Simulation summary

Compound & System & Method & Remark & Co 2p3/2 BE shift from the substrate signal [eV] & Co 2p3/2 core-level shift excluding final-state screening, relative to the same line of the substrate [eV] & Relaxation contribution to the Co 2p3/2 chemical shift with respect to the substrate peak [eV] \\
\hline
Co(0001) (clean surface) & surface Co atom (bonded to H and 9 Co; level with the adsorbate-free surface's top heavy atom; one of 2 alike) beside reacted SiHMe3 (split into C3H9Si (on Co) and H (on Co)), surface concentration Γ = 1.19 nm⁻² & r²SCAN ΔSCF on r²SCAN+rVV10 geometries & its lab check passed, but had no case like this; other products may be lower; about the mean of a spin-split line & -0.08 & -0.09 & 0.01 \\
clean Si-Co-Si trilayer-terminated CoSi$_2$(111) & surface Co atom (bonded to H and 7 Si; 0.6 Å below the adsorbate-free surface's top heavy atom) beside reacted SiH(NMe2)3 (split into C6H18N3Si (on Co and Si) and H (on Co)), surface concentration Γ = 0.91 nm⁻² & r²SCAN ΔSCF on r²SCAN+rVV10 geometries & its lab check passed, but had no case like this; other products may be lower & 0.00 & 0.07 & -0.07 \\